{"compound": "Ti4WC5", "space_group": "R-3m", "system": "uniaxially strained by -1% along [0001]", "method": "SevenNet-0 (machine-learned potential)", "ΔE vs. the undeformed cell [meV/atom]": 0.833, "σ (uniaxial, tension positive) [GPa]": -2.586}
{"compound": "orthorhombic La2TiO5", "system": "(010) plane strained biaxially by +1%", "method": "r²SCAN", "ΔE vs. the undeformed cell [meV/atom]": 1.514, "mean in-plane stress σ∥ (positive = tensile) [GPa]": 1.762}
{"compound": "cubic cesium cadmium chloride", "space_group": "Pm-3m", "system": "(001) plane strained biaxially by +1%", "method": "PET-OMAD-S+D3(BJ) (machine-learned potential)", "ΔE vs. the undeformed cell [meV/atom]": 1.372, "mean in-plane stress σ∥ (positive = tensile) [GPa]": 0.788}
{"compound": "WMoO6", "space_group": "Pmm2", "system": "+1.5% uniaxial strain along [001]", "method": "PBEsol", "ΔE vs. the undeformed cell [meV/atom]": 0.940, "σ (uniaxial, tension positive) [GPa]": 1.849}
{"compound": "rock-salt SrSe", "space_group": "Fm-3m", "system": "-2.4% uniaxial strain along [001]", "method": "SevenNet-0 (machine-learned potential)", "ΔE vs. the undeformed cell [meV/atom]": 4.681, "σ (uniaxial, tension positive) [GPa]": -2.084}
{"compound": "Zn3Ga", "space_group": "Immm", "system": "(001) plane strained biaxially by -1%", "method": "PBE", "remark": "doubtful", "ΔE vs. the undeformed cell [meV/atom]": 1.339}
{"compound": "ordered ZnS0.875Se0.125", "space_group": "P3m1", "system": "(0001) plane strained biaxially by -0.75%", "method": "Stillinger-Weber (force field)", "ΔE vs. the undeformed cell [meV/atom]": 0.806, "mean in-plane stress σ∥ (positive = tensile) [GPa]": -0.865}
{"compound": "Zr2SnPtS8", "space_group": "C2/m", "system": "(100) plane strained biaxially by +2.4%", "method": "PBE", "ΔE vs. the undeformed cell [meV/atom]": 5.759, "mean in-plane stress σ∥ (positive = tensile) [GPa]": 1.606}
{"compound": "Hg6S2SeTe3", "space_group": "Cm", "system": "(001) plane strained biaxially by -1%", "method": "LDA", "ΔE vs. the undeformed cell [meV/atom]": 1.158, "mean in-plane stress σ∥ (positive = tensile) [GPa]": -0.611}
{"compound": "ordered InSe0.5S0.5", "space_group": "Pm", "system": "(001) plane strained biaxially by +1.2%", "method": "PBE+D3(BJ)", "ΔE vs. the undeformed cell [meV/atom]": 1.937, "mean in-plane stress σ∥ (positive = tensile) [GPa]": 0.933}
{"compound": "Ca5CdO6", "space_group": "Cm", "system": "uniaxially strained by +1.5% along [100]", "method": "PBEsol", "ΔE vs. the undeformed cell [meV/atom]": 1.339, "σ (uniaxial, tension positive) [GPa]": 1.837}
{"compound": "Ga3NPAs", "space_group": "P3m1", "system": "+2.4% biaxial strain in the (11-20) plane", "method": "PET-OMat-S (machine-learned potential)", "ΔE vs. the undeformed cell [meV/atom]": 10.18, "mean in-plane stress σ∥ (positive = tensile) [GPa]": 3.392}
{"compound": "L10 AuCu", "space_group": "P4/mmm", "system": "(001) plane strained biaxially by -1%", "method": "PET-OMat-S (machine-learned potential)", "ΔE vs. the undeformed cell [meV/atom]": 0.445, "mean in-plane stress σ∥ (positive = tensile) [GPa]": -0.513}
{"compound": "ordered Hf0.75Zr0.25SiS", "space_group": "I4mm", "system": "(100) plane strained biaxially by -0.8%", "method": "PBE", "remark": "doubtful", "ΔE vs. the undeformed cell [meV/atom]": 1.983}
{"compound": "SnHgSeTe", "system": "nanosheet, biaxial in-plane strain ε = +2.25%", "method": "PBEsol", "ΔE vs. the undeformed cell [meV/atom]": 4.801, "avg. in-plane σ2D (tension > 0) [N/m]": 1.007}
{"compound": "aluminum nitride", "system": "(0001) plane strained biaxially by +2%", "method": "MEAM (force field)", "ΔE vs. the undeformed cell [meV/atom]": 8.400, "mean in-plane stress σ∥ (positive = tensile) [GPa]": 5.885}
{"compound": "boron phosphide", "space_group": "P6_3/mmc", "system": "uniaxially strained by +1% along [1-100]", "method": "vdW-DF-cx", "ΔE vs. the undeformed cell [meV/atom]": 1.837, "σ (uniaxial, tension positive) [GPa]": 3.722}
{"compound": "ordered Mg0.5Cd0.25Zn0.25O", "space_group": "P4mm", "system": "uniaxially strained by +0.8% along [110]", "method": "PBEsol", "ΔE vs. the undeformed cell [meV/atom]": 0.313, "σ (uniaxial, tension positive) [GPa]": 1.276}
{"compound": "ordered Ge0.25Si0.75", "space_group": "P3m1", "system": "+3% biaxial strain in (0001), no Poisson relaxation", "method": "CHGNet 0.3.0 (machine-learned potential)", "ΔE vs. the undeformed cell [meV/atom]": 13.60, "mean in-plane stress σ∥ (positive = tensile) [GPa]": 3.094}
{"compound": "sodium chloride", "system": "uniaxially strained by -1% along [001]", "method": "PET-MAD-S 1.6 (machine-learned potential)", "ΔE vs. the undeformed cell [meV/atom]": 0.394, "σ (uniaxial, tension positive) [GPa]": -0.588}
{"compound": "lead selenide", "system": "nanosheet, uniaxially strained in-plane by +1%, normal to a shortest lattice vector, remaining dimensions unchanged", "method": "GFN1-xTB (tight binding)", "ΔE vs. the undeformed cell [meV/atom]": 0.815, "uniaxial stress as force per unit width (positive for tension) [N/m]": 0.613}
{"compound": "Cs2TiGe3O9", "space_group": "P6_3/m", "system": "(0001) plane strained biaxially by +1.5%", "method": "PBE", "ΔE vs. the undeformed cell [meV/atom]": 2.007, "mean in-plane stress σ∥ (positive = tensile) [GPa]": 1.507}
{"compound": "ScGe2SbTe5", "space_group": "P3m1", "system": "(0001) plane strained biaxially by -1%", "method": "rev-vdW-DF2", "ΔE vs. the undeformed cell [meV/atom]": 1.613, "mean in-plane stress σ∥ (positive = tensile) [GPa]": -0.856}
{"compound": "Mo2SeTe3", "space_group": "P3m1", "system": "+1% biaxial strain in the (0001) plane", "method": "rev-vdW-DF2", "ΔE vs. the undeformed cell [meV/atom]": 2.297, "mean in-plane stress σ∥ (positive = tensile) [GPa]": 1.543}